Computed values

Formula, Case, Functional, Remark, Highest filled level relative to the wurtzite phase's (aligned at the anions) [eV], Lowest empty level relative to the wurtzite phase's (aligned at the anions) [eV]
ZB AlN containing 4.17% zinc and 4.17% germanium (cation basis), "fully relaxed, single Al44Zn2Ge2N48 SQS", HSE06 on r2SCAN+rVV10 geometries, not checked against measurements, 0.70, -0.94
ZB AlN containing 25% zinc and 25% germanium (cation basis), "fully relaxed, single Al24Zn12Ge12N48 SQS", HSE06 on r2SCAN+rVV10 geometries, not checked against measurements, -0.10, -0.03
"Ca+Sn co-substituted rocksalt AlN (cation-site fractions: 8.33% Ca, 8.33% Sn)", "fully relaxed, single Al40Ca4Sn4N48 SQS", HSE06 on r2SCAN+rVV10 geometries, not checked against measurements, 0.12, 1.34
layered hexagonal (held flat) Al0.75Sc0.25N with Mg on 8.33% of the cation sites and Zr on 8.33% of the cation sites, "stress-free, one quasi-random Al28Sc12Zr4Mg4N48 cell", HSE06 on r2SCAN+rVV10 geometries, not checked against measurements, 0.79, -0.17